At the r2SCAN ΔSCF level, a defect pair of the arsenic vacancy and a carbon-on-arsenic substitution in cubic AsGa (charge +2, atom: C with 4 Ga at 1.98 to 2.09 Å, part of the defect) (remark: such values missed their lab check; one k-point can split like atoms by about 0.3 eV) shows a C 1s BE shift referenced to the carbon-on-arsenic defect with charge -1 of 0.76 eV, a C 1s initial-state CLS vs. C_As (q = -1) of 0.76 eV and a core-hole screening contribution to the C 1s binding-energy shift with respect to substitutional C_As with charge -1 of 0.00 eV.
At the scalar-relativistic r2SCAN level, a free pair of neutral chlorine and niobium atoms (sign convention: + for a positive Nb end, state: lowest found) shows a dipole moment μ at an interatomic distance of 2 Å of 1.91 D.
According to LC-ωPBE-D3(BJ)/SMD//B3LYP-D4, the aqueous cleavage of the Si-O bond of SiF2-O in the ring SiF2O(SiH2O)3 (a cluster model of SiO2) by F⁻ (with 3 extra explicit water molecules and 1 M etchant, via an associative route) (remark: this method missed its lab check) has a free energy of the Si–O bond-breaking transition state TS4 relative to the isolated reactants at 25 °C of 29.5 kJ mol⁻¹ and a ΔG of the product complex vs. separated reactants (25 °C) of -1.0 kJ mol⁻¹.
At the r2SCAN level, an O atom (bonded to 1 In and 2 Ga; 2.55 Å from the defect) at interstitial H (charge -1; as H on metal; nearest metals Ga at 1.8 Å, Zn at 1.9 Å, In at 2.0 Å, Ga at 3.3 Å and Zn at 3.7 Å) in amorphous multicomponent oxide with In, Ga and Zn cations in a mole ratio of 2:2:1 (remark: such values missed their lab check; a learned potential made the glass; usually not the lowest form at this charge) shows an oxygen-17 quadrupolar coupling C_Q of 3.64 MHz and an electric field gradient asymmetry parameter of 0.78.
According to r2SCAN+rVV10, atomic N adsorbed on α-cristobalite SiO2(101) with 2.4 OSiMe3 and 2.4 OH per nm² (at an adsorbate coverage of 0.61 per square nanometre) (remark: one of several forms of this termination; at best metastable, as a reacted form is lower in r2SCAN+rVV10) has an O-H(surf)···N hydrogen bond length (shortest, H···N) of 2.39 angstrom.
At the ωB97M-V/SMD//B3LYP-D4 level, HF-mediated Ge–Sn bond scission in the GeSn model cluster GeF3-SnH3 in water (3 additional explicit waters, etchant concentration 1 mol/L, associative mechanism, alternative to the lowest-energy path located) (remark: this method missed its lab check; rough, as a constrained structure stands in for a saddle) shows an effective activation Gibbs energy at 25 °C (maximum rise above the lowest preceding minimum, reactants included) of 191.1 kJ mol⁻¹.
At the ωB97M-V//r2SCAN+rVV10 level, an inhibitor layer of phenol (bound by phenol + OH* → C6H5O* + H2O) on non-crystalline Al2O3 with 7.2 surface OH groups per square nanometer (A = 1.11 nm² per cell) (remark: r2SCAN+rVV10 missed its lab check on layers' densities and losses; one patch of a glass that a learned potential made; the slab has a lower form) shows a differential reaction energy per molecule between coverages of 0 and 0.9 nm⁻² of -0.66 eV, a differential reaction energy per molecule between coverages of 0.9 and 1.8 nm⁻² of -0.50 eV, a differential reaction energy per molecule between coverages of 1.8 and 2.7 nm⁻² of -0.45 eV, a differential reaction energy per molecule between coverages of 2.7 and 3.6 nm⁻² of -0.39 eV and a differential reaction energy per molecule between coverages of 3.6 and 4.5 nm⁻² of 0.27 eV.
According to r2SCAN on r2SCAN+rVV10 geometries, a free-standing (11-20) film of 12 cation layers cut from wurtzite (P63mc) AlN (bare) (remark: not checked against measurements) has a surface formation energy (mean of both faces) of 2.54 J m-2, an energy above the bulk wurtzite phase (P63mc) of 353.0 meV per cation and a magnitude of the vacuum-level step across the film of 0.00 eV.
At the LDA on r2SCAN+rVV10 geometries level, a free-standing (110) film of 2 cation layers cut from tetragonal (P42/nmc) HfO2 (indexed on a 3.6 × 3.6 × 5.2 Å cell, with 2 H2O taken up on each face per 26 Å² cell) (remark: not checked against measurements; sensitive to the arrangement of H) shows a magnitude of the vacuum-level step across the film of 0.01 eV.
According to RPBE, an individual Mo adatom on Co(0001) at +3% (tensile) in-plane biaxial strain (remark: functionals disagree on its spin) has an adatom–Co bond length (shortest) at the most stable site of 2.23 angstrom, an adatom height at the lowest-energy site, relative to the outermost atom of the clean surface of 1.55 angstrom, a Bader charge at the preferred adsorption site of 0.35 e, an unsigned Hirshfeld spin moment of the adatom in its ground-state adsorption site of 1.03 Bohr magnetons and an energy of the hcp hollow relative to the fcc hollow of -0.315 eV.
According to harmonic transition-state theory on optB88-vdW//rev-vdW-DF2, the reaction MoO(EtCp)* → Mo(EtCp)* + O* on Mo(110) (remark: the same calculation in rev-vdW-DF2 missed its lab check on barriers) has a log10 k_fwd (s⁻¹) at 200 °C of 5.3, a log10 k_fwd (s⁻¹) at 300 °C of 6.7, a log10 k_fwd (s⁻¹) at 400 °C of 7.7 and a common logarithm of the rate constant of the back reaction in s⁻¹ per site, at 300 °C and unit coverages of 7.1.
According to r2SCAN, an In atom (bonded to 5 O at 2.05 to 2.20 Å) (the higher in coupling of 2 such) in InGaZnO4 in a low-density amorphous state at 5.24 g/cm³ (melt-quench model no. 1, without defects) (remark: such values missed their lab check, which had only other elements; a learned potential made the glass) has a ¹¹⁵In quadrupolar coupling constant C_Q of 167 MHz and an electric field gradient asymmetry parameter of 0.63.